Calculated properties

Task: estimate the HSE06 on r2SCAN geometries result for an O atom (bonded to 2 In and 2 Zn; 3.32 Å from the defect) at an O vacancy holding one H (charge -1; as H on metal; the missing O was bonded to 2 In and 2 Zn; nearest metals Zn at 1.5 Å, In at 1.7 Å, Zn at 2.1 Å, In at 2.5 Å and In at 3.5 Å) in In-Ga-Zn oxide (amorphous, 2:1:3 metal atomic ratio) (remark: such values missed their lab check; a learned potential made the glass; it may ionize in a larger cell; metals trap two of the electrons, and in HSE06 such forms are almost never as stable as charge +1; the sign means little, as η is near 1).
Answer: ¹⁷O quadrupole coupling constant (C_Q) -1.98 MHz

Q: What does HSE06 on r2SCAN+rVV10 geometries give for polar orthorhombic (Pca21) ZrO2 with Mg on 6.25% of the cation sites and Nb on 12.5% of the cation sites (stress-free, one quasi-random Zr26Nb4Mg2O64 cell, uniform polarization reversal with oxygen crossing the cation planes, through Pbcm)?
A: The calculated band gap E$_{g}$ (at the transition state) is 4.04 eV.

Q: What does ωB97M-V/SMD//B3LYP-D4 give for wet HF$_{2}$⁻ etch of the Si-O bond of SiF$_{3}$-OAl(OH)$_{3}$⁻ (Al-silicate cluster) (3 additional explicit H₂O, etchant at 1 mol L⁻¹, associative reaction path) (remark: this method missed its lab check; the change with temperature is unreliable; continuum solvation is poor at so high a charge; another path, with a much lower barrier, may be taken instead; the metal has fewer neighbors than in many solids, so may react far more easily than its film; the metal may hold too few waters; forms with a further bridge, which can be much lower, were left out)?
A: The Δ‡G at 80 °C (greatest increase from the reactants or any preceding local minimum) is 47.9 kJ/mol and the log₁₀(k$_{TST}$/s⁻¹) per bond (80 °C, [etchant] = 1 M) is 5.8.

Q: What does HSE06 (relaxed in HSE06) + transition-state theory with r2SCAN prefactors give for interstitial hydrogen in amorphous indium aluminum zinc oxide (In:Al:Zn = 3:1:2) (averaged over sites) (remark: a learned potential made the glass; not checked against measurements; in r2SCAN it would probably ionise first at some sites; a larger cell would probably lower r2SCAN's barrier at most sites)?
A: The common logarithm of the jump frequency in s⁻¹, lowest-barrier step from H on a metal to a hydroxyl group, charge -1, 100 °C is -1.0, the common logarithm of the jump frequency in s⁻¹, lowest-barrier step from H on a metal to a hydroxyl group, charge -1, 250 °C is 3.1 and the common logarithm of the jump frequency in s⁻¹, lowest-barrier step from H on a metal to a hydroxyl group, charge -1, 400 °C is 5.4.

Q: What does PBEsol (partly with r2SCAN force constants) + T-matrix and Boltzmann transport give for Ba replacing Zn (BaZn) in B4 zinc monoxide (neutral charge state, defect density 1×10²⁰ cm⁻³) (remark: the same calculation in r2SCAN missed its lab check)?
A: The ⟨τ$_{ph}$-def⁻¹⟩ at 1.5 THz (IFC perturbation only) is 29 ns⁻¹, the ⟨τ$_{ph}$-def⁻¹⟩ at 2 THz (IFC perturbation only) is 140 ns⁻¹, the ⟨τ$_{ph}$-def⁻¹⟩ at 3 THz (IFC perturbation only) is 58 ns⁻¹ and the ⟨τ$_{ph}$-def⁻¹⟩ at 4 THz (IFC perturbation only) is 36 ns⁻¹.

Q: What does transition-state theory on HSE06-D3(BJ)//r2SCAN+rVV10 give for the reaction O-Si(NCO)3* + H2O → O-Si(NCO)2(OH)* + HNCO (co-reactant's ligand exchange; following O-H* + Si(NCO)4 → O-Si(NCO)3* + HNCO; the grafted Si is bonded to one O of the surface) on (101)-oriented alpha-cristobalite SiO$_{2}$ with a silanol number of 4.9 OH/nm2 (all single silanols) (simulation cell of area 1.63 nm²) (remark: r2SCAN+rVV10 missed its lab check on barriers)?
A: The log10(k/s⁻¹) from the adsorbed state at 300 °C is 2.5 and the log10(k/s⁻¹) from the adsorbed state at 400 °C is 3.7.

Task: estimate the RPBE//rev-vdW-DF2 result for chd adsorbed on Mo(110) precovered with 1.1 PhMe per nm² (1.75 nm² cell, chd: 1,3-cyclohexadiene) (remark: the same calculation in rev-vdW-DF2 missed its lab check on clean surfaces).
Answer: energy of adsorption (negative = exothermic) -0.71 eV

Q: What does harmonic transition-state theory on RPBE//rev-vdW-DF2 give for Ni(CH$_{2}$CHCH$_{2}$)$_{2}$* → Ni(CH$_{2}$CHCH$_{2}$)(CH$_{2}$CHCH)* + H* on Ni/Si-terminated NiSi(111) with 2.6 H/nm² preadsorbed (A = 1.16 nm²) (remark: the layer rearranges into a higher form than its reference, and a lower one may exist; may be too fast, as any rise to the separated fragments isn't counted)?
A: The log10 of the rate constant of the forward reaction in s⁻¹ at 200 °C is 3.3, the log10 of the rate constant of the forward reaction in s⁻¹ at 300 °C is 4.9, the log10 of the rate constant of the forward reaction in s⁻¹ at 400 °C is 6.0 and the log₁₀ of the reaction probability per gas-surface collision at 300 °C, without blocking by the layer is -8.2.

Q: What does optB88-vdW//rev-vdW-DF2 give for the surface step TiI4* + SiI3* → TiI3* + SiI4* at the (131) surface of C54-phase TiSi2 with mixed Si/Ti termination (axes a < b < c) (remark: the same calculation in rev-vdW-DF2 missed its lab check; only an estimate, as no saddle converged; a reactant or product has no intact minimum)?
A: The activation barrier with respect to the separately adsorbed reactants is 1.10 eV.

Q: What does HSE06 give for Mn on Ga's site next to Sn on Ga's site in wurtzite GaN (P63mc) (in its lowest form at each charge) (remark: not checked against measurements)?
A: The relaxation volume for q = +1, E$_{F}$ at the VBM is 8.0 Å3, the defect relaxation volume in charge state +1 at E$_{F}$ = E$_{CBM}$ is 14.1 Å3, the change in formation energy per unit tensile biaxial strain in the (001) plane for charge state +1 with the Fermi level at the valence band maximum is -223 meV/%, the lowest slope of formation energy vs. tensile strain among defect orientations, uniaxial stress along [100], charge +1, Fermi level at the valence band maximum is -101 meV/% and the maximum strain derivative of the defect formation energy over orientations, uniaxial tension along [100], charge state +1, Fermi level at the VBM is -62 meV/%.

Task: estimate the optB88-vdW//rev-vdW-DF2 result for hydrogen transfer from SiH$_{2}$Br* to the Sc/Si-terminated ScSi(010) surface (c < a < b axis convention) to give SiHBr* and H* (remark: the same calculation in rev-vdW-DF2 missed its lab check; a bond is so stretched that an adsorbate may be little more than its pieces; the saddle has no imaginary mode on a rigid slab; the top lies below the separated reactants or products).
Answer: activation barrier relative to the adsorbed reactant 0.63 eV

Q: What does rev-vdW-DF2 on r2SCAN+rVV10 geometries give for one NH3 molecule in vitreous GeO$_{2}$ (min.-energy site, 1 cell, d(center–nearest atom) = 2.54 Å in pristine glass, min. contact d(H···O) = 1.79 Å) (remark: not checked against measurements; a learned potential made the glass)?
A: The solution energy E$_{sol}$ (gas-phase reference, negative = bound) is -1.36 eV.

Task: estimate the optB88-vdW on rev-vdW-DF2 geometries result for an ordered monolayer of the carboxylic acid C9H18O2 (R-COOH → RCOO* + ½ H2, R = octyl) on clean platinum (111) surface (remark: this kind of calculation missed its lab check).
Answer: surface coverage that minimizes the energy per molecule (out of 3.75, 4.28 and 5) 5.00 molecules/nm²

Q: What does rev-vdW-DF2 give for Fe(C$_{11}$H$_{16}$N)$_{2}$(s) (molecular solid, SG P21212, 2 f.u./primitive cell) (remark: this method missed its lab check on differences between like compounds; this functional's sublimation energies depend on the pseudopotentials)?
A: The sublimation energy excluding zero-point and thermal contributions is 136.2 kJ/mol, the subl. enthalpy (298 K) is 132.7 kJ/mol, the E(unrelaxed isolated molecule) − E(crystal per molecule) is 143.2 kJ/mol and the negative of the monomer deformation energy in the crystal (−E$_{def}$) is -7.1 kJ/mol.

Q: What does r2SCAN+rVV10 give for the reaction Ti-O + NH3 → Ti-NH2 + H-O of one molecule with one Ti-O bond in vitreous SrTiO$_{3}$ (at one 1.92 Å bond picked as typical, with the attacked Ti bonded to 5 O, and the leaving O to 3 Ti and 2 Sr at angles of 84°, 92°, 102° and 114° to the bond) (remark: not checked against measurements; a learned potential made the glass; other bonds change too; the search is unsure in glasses with a metal)?
A: The E(pre-reaction complex) − E(empty glass) − E(free molecule) is 0.88 eV.

Q: What does r2SCAN on HSE06 geometries give for the complex formed by La replacing Hf and Y replacing Hf (LaHf–YHf) in hafnon (hafnium(IV) silicate) (charge 0, spin 1, about C1 symmetry, nucleus: Hf with 8 O at 2.03 to 2.29 Å, 2.09 Å from the atom with the most spin) (remark: the defect's images may have set the spin's place)?
A: The spin-up minus spin-down electron count in the atom's Voronoi cell is -0.011 electrons.

Task: estimate the r2SCAN+rVV10 result for a C atom (bonded to 3 H and Al, and to Ga of the surface) of intact adsorbed AlMe3 on clean GaAs(110) surface (adsorbed at a surface density of 0.74 × 10¹⁴ per cm²).
Answer: d$_{min}$(C–H) 1.09 Å, C-H bond length (max) 1.10 Å, carbon–aluminum bond length 2.29 Å, C–Ga bond length to the surface 2.07 Å and height along the surface normal, measured from the adsorbate-free slab's topmost heavy atom 1.2 Å

Task: estimate the r²SCAN result for an In atom (bonded to 5 O; to 6 O without the defect; 2.69 Å from the defect) at an O vacancy holding two H (charge +2; as one H on metal and a hydroxyl; the missing O was bonded to 2 In and 1 Ga; nearest metals Ga at 1.8 Å, In at 2.3 Å, In at 2.4 Å, Zn at 3.4 Å and Zn at 3.7 Å) in In-Ga-Zn oxide (amorphous, 5:1:6 metal atomic ratio) (remark: such values missed their lab check, which had only other elements; a learned potential made the glass).
Answer: C_Q(¹¹⁵In) 125 MHz and EFG tensor asymmetry 0.17

Q: What does r²SCAN give for Au on Mg's site in MgO (Fm-3m) (charge -1) (remark: such values missed their lab check, which had only other elements; the frozen core may make Mg's shifts 10 to 20% too large)?
A: The initial-state Mg 2p core-level binding-energy shift relative to the perfect crystal, averaged over 9 atoms 3.0 Å from the defect center is -0.27 eV and the initial-state Mg 2p core-level binding-energy shift relative to the perfect crystal, averaged over 4 atoms 4.3 Å from the defect center is -0.64 eV.

Q: What does r2SCAN-D4/SMD//B3LYP-D4 give for the Si-O bond-breaking step in wet etching of Sn silicate by aqueous HF plus H$_{3}$O⁺ (cluster model SiF$_{3}$-OSn(OH)$_{3}$) (extra explicit H2O: 3, etchant: 1 mol/L, preassociated, mechanism: associative) (remark: this method missed its lab check; includes the metal's uptake of water; the metal may hold too few waters; forms with a further bridge, which can be much lower, were left out)?
A: The G$_{rel}$ of the reactant complex (RC) at 25 °C, with the infinitely separated reactants set to zero is -64.5 kJ/mol, the Gibbs energy of activation for TS1 measured from the separated reactants (Si-F formation and H transfer, 25 °C) is -43.6 kJ/mol, the ΔG for forming the first intermediate, an adduct, from the separate reactants at 25 °C is -65.6 kJ/mol, the relative Gibbs energy of TS2 (hydrogen transfer, 25 °C, separated reactants as zero) is -50.5 kJ/mol, the Gibbs free energy change from the separated reactants to the second intermediate, an adduct, at 25 °C is -57.6 kJ/mol and the relative Gibbs energy of the third transition state (Si-O bond formation, 25 °C, separated reactants = 0) is -45.5 kJ/mol.

Q: What does PBEsol give for the band of the bend of OH bonded to two Ir (the higher in wavenumber of 2 such; one mode per cell) at the reacting site after the step Ru(EtCp)2 → C14H17Ru* + H* (Ru(EtCp)2 dissociates at a C-H bond of an ethyl's CH3) on Ir(111) + 1/4 ML O (fcc hollows, 2×2) (simulation cell of 1.0 nm²) (remark: such values missed their lab check in r2SCAN+rVV10; the product may have lower forms)?
A: The harmonic vibrational wavenumber ν̃ is 748 cm⁻¹.

Task: estimate the r2SCAN+rVV10//rev-vdW-DF2 result for Cl adsorbed at the Si termination of PtSi(011) (b < a < c axis convention) in the presence of 3.8 pre-adsorbed CH$_{3}$ per nm² (A = 1.58 nm²) (remark: the same calculation in rev-vdW-DF2 missed its lab check on clean surfaces).
Answer: energy of adsorption (negative = exothermic) -4.09 eV and adsorption energy relative to that on the clean surface (positive = destabilized) -0.09 eV

Task: estimate the r²SCAN result for germanium in place of an copper atom in amorphous Cu$_{50}$Zr$_{50}$ (averaged over sites) (remark: not checked against measurements; a learned potential made the glass; some hops end in hardly any well; only 2 sites gave a value; sites were chosen for an easy hop of the host's atom).
Answer: hopping barrier to a neighbouring vacant Cu site 0.21 eV

Task: estimate the LDA result for P21/c HfO$_{2}$ with 6.25% of the cations replaced by Tb, charge-balanced by O vacancies at 1.56% site concentration (fully relaxed Hf$_{30}$Tb$_{2}$O$_{63}$ supercell, one special quasi-random structure) (remark: not checked against measurements).
Answer: energy above the polar orthorhombic phase (Pca2_1) -36.3 meV per formula unit

Q: What does r²SCAN give for an O atom (neighbours Ga at 1.86 Å (which has 3 O), In at 2.13 Å (6 O), In at 2.17 Å (6 O); 2.97 Å from the defect) at an O vacancy holding one H (charge 0; as H on metal; the missing O was bonded to 2 In and 1 Ga; nearest metals Ga at 2.0 Å, In at 2.0 Å, In at 2.1 Å, In at 3.7 Å and Ga at 3.7 Å) in amorphous In-Ga mixed oxide with a molar In-to-Ga ratio of 1:1 (remark: not checked against measurements; a learned potential made the glass; it may ionize in a larger cell; this form is never the stable one in HSE06)?
A: The Fermi contact coupling A$_{iso}$ of ¹⁷O is -70.3 MHz, the ¹⁷O hyperfine coupling A$_{xx}$ (smallest-magnitude principal value) is -63.3 MHz, the intermediate-magnitude ¹⁷O A-tensor principal component is -63.6 MHz and the ¹⁷O hyperfine principal value (largest in magnitude) is -83.9 MHz.

Q: What does r2SCAN on r2SCAN+rVV10 geometries give for reacted SiH(NMe2)3 (split into C6H18N3Si (on N and Si) and H (on N)) on bare (0001) face of beta-Si$_{3}$N$_{4}$ (adsorbed at a surface density of 0.67 × 10¹⁴ per cm²) (remark: the surface is metastable, as it has a lower form; other products may be lower)?
A: The vacuum level (VL) shift due to the adsorbate, referenced to the adsorbate-free surface is -1.26 eV.

Task: estimate the LAK on r2SCAN geometries result for an In atom (with a share of the trapped electrons; neighbours O at 2.06, 2.13, 2.19 and 2.28 Å; nearest metal In at 2.78 Å; 1.75 Å from the defect) at an O vacancy holding one H (charge -1; as H on metal; the missing O was bonded to 3 In; nearest metals In at 1.7 Å, In at 1.9 Å, In at 2.2 Å, In at 3.3 Å and In at 3.7 Å) in amorphous In-Zn mixed oxide with a molar In-to-Zn ratio of 2:1 (remark: such values missed their lab check, which had only other elements; a learned potential made the glass; it may ionize in a larger cell; metals trap two of the electrons, and in HSE06 such forms are almost never as stable as charge +1; the sign means little, as η is near 1).
Answer: C_Q(¹¹⁵In) -135 MHz and EFG tensor asymmetry 0.94

Task: estimate the harmonic transition-state theory on r2SCAN+rVV10//rev-vdW-DF2 result for CHCC(ads) → CHC(ads) + C(ads) on mixed-terminated (Hf/N) HfN(100) (remark: the same calculation in rev-vdW-DF2 missed its lab check on barriers; the barrier may be too low, as DFT didn't follow the whole path; a much lower path may exist).
Answer: log10 of the rate constant of the forward reaction in s⁻¹ at 200 °C -8.7, log10 of the rate constant of the forward reaction in s⁻¹ at 300 °C -4.9, log10 of the rate constant of the forward reaction in s⁻¹ at 400 °C -2.3 and log10 of the reverse rate coefficient in s⁻¹ per surface site at 300 °C, for unit coverages of the reacting species 4.1

Q: What does binary-encounter-Bethe (BEB) theory on Hartree-Fock orbitals with an ωB97M-V threshold give for gaseous Pd(NH2)(acac) (name: (acetylacetonato)(amido)palladium) (remark: not checked against measurements)?
A: The electron-impact total ionization cross section (TICS) at 70 eV is 20.9 Å², the electron-impact total ionization cross section (TICS) at 100 eV is 21.0 Å², the electron-impact total ionization cross section (TICS) at 200 eV is 17.5 Å², the electron-impact total ionization cross section (TICS) at 500 eV is 10.7 Å² and the electron-impact total ionization cross section (TICS) at 1000 eV is 6.58 Å².

Q: What does HSE06 ΔSCF give for an Al atom (bonded to 5 O at 1.78 to 1.96 Å; 3.5 Å from the defect's centre; 2.3 Å into the amorphous Al2O3 from the interface) at interstitial H (charge +1; 1.8 Å into the amorphous Al2O3 from the interface) in a stack of a-ZrO$_{2}$/a-Al$_{2}$O$_{3}$ stack (remark: atoms' shifts narrowly missed their lab check; one small model of the interface; the frozen core made Al's shifts 12% off in test molecules)?
A: The aluminum 2p binding energy minus its average over the interior of the amorphous Al$_{2}$O$_{3}$ lacking the defect is 0.41 eV.

Q: What does ωB97M-V/SMD//B3LYP-D4 give for the first transition state in the aqueous cleavage of the Si-H bond of SiH-H on an edge of a ten-atom cage cut from silicon and capped with H, as on a (100) face (a cluster model of silicon) by NH2O⁻ (3 further explicit waters, etchant at 1 mol/L, associative path; at this point: Si-O forms)?
A: The Wiberg bond index of the Si–H bond to the leaving group is 0.93, the partial charge on the central Si from IAO population analysis is 0.30 e, the net atomic charge of the leaving H from IAO population analysis is -0.12 e and the Wiberg bond order of the Si–O bond being formed is 0.14.

Task: estimate the harmonic transition-state theory on RPBE//rev-vdW-DF2 result for the reaction Ru(cymene)(tmm)* → Ru(cyclo[C(C(CH3)2)CHCHC(CH3)CHCH])(tmm)* + H* on Ru(0001) precovered with 7.5 O per nm² (1.59 nm² cell, cymene: p-cymene, tmm: trimethylenemethane) (remark: the barrier may be too high, as the path starts above the reactants' lowest state; any barrier to entering the layer is left out; may be too fast, as any rise to the separated fragments isn't counted).
Answer: log₁₀ of the reaction probability per gas-surface collision at 300 °C, without blocking by the layer -29.4